Calculated properties

crystal  space group  system  theory  non-dissociative H₂S adsorption energy with the r2SCAN functional [eV]
Pd₄Ge  P-1  (1-11) slab  r2SCAN  -0.78
Pd₂₁Mn₁₁  P4/mmm  (111) slab  r2SCAN  -0.56
AlPt₆La₂  P-3m1  (0001) slab  r2SCAN  -0.42
Cu3Au-type PbPd₃  -  (111) slab  r2SCAN  -0.72
SrPd2Zn3  Cmcm  (100) surface  r2SCAN  -0.57
In₂CdPd₂  P-3m1  (0001) slab  r2SCAN  -0.20
Pd₄BaP₂  Cmmm  (010) slab  r2SCAN  -0.61
Hg₅AgPd₆  P2/m  (001) slab  r2SCAN  -0.49
Ni₂B  I4/mcm  (001) slab  r2SCAN  -0.59
α-Pd₃Mg  I4/mmm  (114) slab  r2SCAN  -0.71